Computed values

[r2SCAN+rVV10] Ir3AuBi8 [R-3]: elastic stiffness C15 = 1.0 GPa
[r²SCAN] Hf3Pd2AuAl3 [P-62m]: elastic stiffness C11 = 220 GPa, elastic stiffness C12 = 89.5 GPa, elastic stiffness C13 = 143 GPa, elastic stiffness C33 = 183 GPa, elastic stiffness C44 = 84.9 GPa
[r²SCAN] V5Ge3 [I4/mcm]: elastic stiffness C11 = 330 GPa, elastic stiffness C12 = 59.5 GPa, elastic stiffness C13 = 51.7 GPa, elastic stiffness C33 = 307 GPa, elastic stiffness C44 = 94.7 GPa, elastic stiffness C66 = 117 GPa
[r2SCAN+U] CuCo3(PO4)4 [Pm]: elastic stiffness C46 = 5.8 GPa
[r²SCAN] Ta2Cu [I4/mcm]: elastic stiffness C11 = 332 GPa, elastic stiffness C12 = 148 GPa, elastic stiffness C13 = 158 GPa, elastic stiffness C33 = 325 GPa, elastic stiffness C44 = 102 GPa, elastic stiffness C66 = 123 GPa
[r²SCAN] K2NaTlO3 [P2_1/c]: elastic stiffness C46 = -3.4 GPa
[r²SCAN] Hf2Co2Cu [Immm]: elastic stiffness C44 = 31.9 GPa, elastic stiffness C55 = 55.8 GPa, elastic stiffness C66 = 58.0 GPa
[r2SCAN+rVV10] C10H18N8NiO2 [P-1]: elastic stiffness C11 = 31.2 GPa, elastic stiffness C12 = 13.7 GPa, elastic stiffness C13 = 12.6 GPa, elastic stiffness C22 = 42.0 GPa, elastic stiffness C23 = 6.5 GPa, elastic stiffness C33 = 14.7 GPa